Compound, Symmetry, System, Method, Remark, Result
IrAl, No. 221, "anti-site disordering, long-range order parameter 0.91, where 1 is ordered and 0 random", PBEsol, "a cell changed shape, which a film might not allow", "r.m.s. atomic displacement √⟨u²⟩ relative to the lattice sites 0.14 Å; largest principal strain against the perfect crystal at equal volume (in any cell, uncertain by up to 2 points) 3.8 %"
tantalum disilicide (TaSi2), No. 180, "silicon atoms randomly occupying tantalum lattice sites, 3.2 per 100 lattice sites, or 10% of the Ta sites", PBEsol, many defects may have changed form on relaxing, "r.m.s. atomic displacement √⟨u²⟩ relative to the lattice sites 0.13 Å; largest principal strain against the perfect crystal at equal volume (in any cell, uncertain by up to 2 points) 0.4 %"
nickel monoaluminide (NiAl), No. 221, "randomly distributed Al vacancies, 6.1 per 100 lattice sites, or 12% of the Al sites", PBEsol, -, "r.m.s. atomic displacement √⟨u²⟩ relative to the lattice sites 0.07 Å; largest principal strain against the perfect crystal at equal volume (in any cell, uncertain by up to 2 points) 0.5 %"
titanium disilicide (TiSi2), No. 70, "boron atoms randomly occupying silicon lattice sites, 11.9 per 100 lattice sites, or 18% of the Si sites", PBEsol, -, "r.m.s. atomic displacement √⟨u²⟩ relative to the lattice sites 0.30 Å; largest principal strain against the perfect crystal at equal volume (in any cell, uncertain by up to 2 points) 0.8 %"
hafnium mononitride (HfN), No. 225, "hydrogen atoms randomly occupying nitrogen lattice sites, 2.9 per 100 lattice sites, or 6% of the N sites", PBEsol, -, "r.m.s. atomic displacement √⟨u²⟩ relative to the lattice sites 0.02 Å; largest principal strain against the perfect crystal at equal volume (in any cell, uncertain by up to 2 points) 0.2 %"
cobalt monosilicide (CoSi), No. 198, "carbon atoms randomly occupying silicon lattice sites, 6.2 per 100 lattice sites, or 12% of the Si sites", PBEsol, -, "r.m.s. atomic displacement √⟨u²⟩ relative to the lattice sites 0.17 Å; largest principal strain against the perfect crystal at equal volume (in any cell, uncertain by up to 2 points) 0.8 %"
ruthenium metal (Ru), No. 194, "randomly located oxygen interstitial defects (O_i), 6.2 per 100 lattice sites", PBEsol, -, "r.m.s. atomic displacement √⟨u²⟩ relative to the lattice sites 0.16 Å; largest principal strain against the perfect crystal at equal volume (in any cell, uncertain by up to 2 points) 1.4 %; average interstitial–Ru coordination number 4"
titanium mononitride (TiN), No. 225, "randomly distributed Ti vacancies, 5.8 per 100 lattice sites, or 12% of the Ti sites", PBEsol, -, "r.m.s. atomic displacement √⟨u²⟩ relative to the lattice sites 0.11 Å; largest principal strain against the perfect crystal at equal volume (in any cell, uncertain by up to 2 points) 0.2 %"